Simulation summary

Calculations on HfPdSi (C2/m) with PET-OMAD-S (machine-learned potential) yield a ΘD (elastic) of 359.2 K. With r2SCAN meta-GGA, we obtain for CuNiLaSi₂ (I-4m2, No. 119) (lattice parameters set to ZrNiCuSi₂ values) a phonon resistivity ρph perpendicular to c at T = 300 K of 26.92 micro-ohm cm, a phonon-limited electrical resistivity ρc at 300 K of 16.66 micro-ohm cm, an electron-phonon coupling constant λ of 0.457 and a conduction-electron mean free path at 300 K of 6.205 nm. With HSE06 hybrid DFT, we obtain for Mn₂Y₄Zn₃Mg₃ (I4/mmm, No. 139) an atomic volume of 22.6 Å³/atom. With DFT (PBEsol), we obtain for YRb₂SbTe₄ (P2/m, No. 10) (remark: doubtful) an effective mass of electrons of 0.20 m_e.